{"compound": "monoclinic FePO4·2H2O", "space_group": "#14", "method": "r²SCAN+U", "11 component of the elastic stiffness tensor in Voigt notation [GPa]": 131, "12 component of the elastic stiffness tensor in Voigt notation [GPa]": 54.9, "13 component of the elastic stiffness tensor in Voigt notation [GPa]": 29.4, "22 component of the elastic stiffness tensor in Voigt notation [GPa]": 118, "23 component of the elastic stiffness tensor in Voigt notation [GPa]": 36.8, "33 component of the elastic stiffness tensor in Voigt notation [GPa]": 131}
{"compound": "Sc3Cu4Ge2Si2", "space_group": "Immm", "method": "r2SCAN meta-GGA", "11 component of the elastic stiffness tensor in Voigt notation [GPa]": 242, "12 component of the elastic stiffness tensor in Voigt notation [GPa]": 78.6, "13 component of the elastic stiffness tensor in Voigt notation [GPa]": 57.6, "22 component of the elastic stiffness tensor in Voigt notation [GPa]": 221, "23 component of the elastic stiffness tensor in Voigt notation [GPa]": 69.5, "33 component of the elastic stiffness tensor in Voigt notation [GPa]": 242}
{"compound": "HfCoZn3", "space_group": "P21/m", "method": "r2SCAN meta-GGA", "46 component of the elastic stiffness tensor in Voigt notation [GPa]": 15.8}
{"compound": "orthorhombic Rh3Co2La2B4", "space_group": "#69", "method": "r2SCAN meta-GGA", "11 component of the elastic stiffness tensor in Voigt notation [GPa]": 318, "12 component of the elastic stiffness tensor in Voigt notation [GPa]": 126, "13 component of the elastic stiffness tensor in Voigt notation [GPa]": 109, "22 component of the elastic stiffness tensor in Voigt notation [GPa]": 288, "23 component of the elastic stiffness tensor in Voigt notation [GPa]": 123, "33 component of the elastic stiffness tensor in Voigt notation [GPa]": 340}
{"compound": "cubic Zn16Ca6N", "space_group": "#229", "method": "r2SCAN meta-GGA", "11 component of the elastic stiffness tensor in Voigt notation [GPa]": 85.3, "12 component of the elastic stiffness tensor in Voigt notation [GPa]": 54.5, "44 component of the elastic stiffness tensor in Voigt notation [GPa]": 47.7}
{"compound": "C11H14Ag2I3NS2", "space_group": "P-1", "method": "r²SCAN+rVV10", "44 component of the elastic stiffness tensor in Voigt notation [GPa]": 7.8, "55 component of the elastic stiffness tensor in Voigt notation [GPa]": 4.4, "66 component of the elastic stiffness tensor in Voigt notation [GPa]": 6.7, "14 component of the elastic stiffness tensor in Voigt notation [GPa]": 0.1, "15 component of the elastic stiffness tensor in Voigt notation [GPa]": -0.3, "16 component of the elastic stiffness tensor in Voigt notation [GPa]": 0.3}
{"compound": "monoclinic Zn2Y3Si4", "space_group": "#12", "method": "r2SCAN meta-GGA", "46 component of the elastic stiffness tensor in Voigt notation [GPa]": -5.1}
{"compound": "triclinic Ir2Rh7Ni2", "space_group": "#2", "method": "r2SCAN meta-GGA", "11 component of the elastic stiffness tensor in Voigt notation [GPa]": 503, "12 component of the elastic stiffness tensor in Voigt notation [GPa]": 177, "13 component of the elastic stiffness tensor in Voigt notation [GPa]": 146, "22 component of the elastic stiffness tensor in Voigt notation [GPa]": 477, "23 component of the elastic stiffness tensor in Voigt notation [GPa]": 179, "33 component of the elastic stiffness tensor in Voigt notation [GPa]": 500}